{"compound": "Y8Sn5P", "space_group": "I-4", "method": "r²SCAN", "mean Y Bader volume [Å^3]": 18.0, "mean Sn Bader volume [Å^3]": 41.8, "mean P Bader volume [Å^3]": 34.0}
{"compound": "AlTi2O5", "space_group": "Cmcm", "method": "HSE06", "calculated bandgap [eV]": 0.53}
{"compound": "MnAs4S7", "space_group": "C2/m", "method": "r2SCAN+rVV10", "magnetic moment [Bohr magnetons per atom]": 0.00}
{"compound": "SrMgZnSn2", "space_group": "P4/nmm", "method": "r²SCAN", "shear modulus of elasticity [GPa]": 29.2, "Young's modulus E [GPa]": 73.0, "Poisson ratio (ν)": 0.25, "density [g/cm3]": 5.29, "bulk modulus [GPa]": 48.3, "universal elastic anisotropy index": 0.29}
{"compound": "In2RuI8", "space_group": "C2/m", "method": "r2SCAN+rVV10", "⟨q_Bader⟩(In) [e]": 1.10, "⟨q_Bader⟩(Ru) [e]": 0.38, "⟨q_Bader⟩(I) [e]": -0.32}
{"compound": "CsPbScTe3", "space_group": "P21/m", "method": "r2SCAN+rVV10", "occupied Sc 3d band center relative to the valence band maximum [eV]": -2.11, "number of 5s electrons per tellurium atom in filled states": 1.8, "occupied Te 5s band center relative to the valence band maximum [eV]": -10.70, "number of 5p electrons per tellurium atom in filled states": 4.7, "occupied Te 5p band center relative to the valence band maximum [eV]": -2.15}
{"compound": "WNi6Cu", "space_group": "P4/mmm", "method": "r²SCAN", "number of 5d electrons per tungsten atom in filled states": 5.0, "occupied W 5d band center relative to the Fermi level [eV]": -3.91, "number of 3d electrons per nickel atom in filled states": 8.8, "occupied Ni 3d band center relative to the Fermi level [eV]": -2.08, "number of 3d electrons per copper atom in filled states": 9.8, "occupied Cu 3d band center relative to the Fermi level [eV]": -2.71}
{"compound": "Ba2PdPt3Al4", "space_group": "P-4m2", "method": "r²SCAN", "barium 5d density of states at the Fermi energy per eV per barium atom": 0.55, "palladium 4d density of states at the Fermi energy per eV per palladium atom": 0.20, "platinum 5d density of states at the Fermi energy per eV per platinum atom": 0.28, "aluminum 3p density of states at the Fermi energy per eV per aluminum atom": 0.57}
{"compound": "V4W3Mo4", "space_group": "C2/m", "method": "r²SCAN", "bulk modulus B [GPa]": 259}
{"compound": "KHgUCl6", "space_group": "P-31c", "method": "r2SCAN+rVV10", "magnetic moment [Bohr magnetons per atom]": 0.00}
{"compound": "FeSnF6", "space_group": "P-1", "method": "r2SCAN+U shifted to the HSE06 gap", "refractive index at 589 nm in a direction 51° from the a axis": 1.50, "refractive index at 589 nm for light polarized at 30° to b": 1.51, "589 nm refractive index for polarization 35° off the c-axis": 1.51}
{"compound": "ScCo2GaC", "space_group": "Cmcm", "method": "r²SCAN", "DOS at E_F [per eV per atom]": 0.59}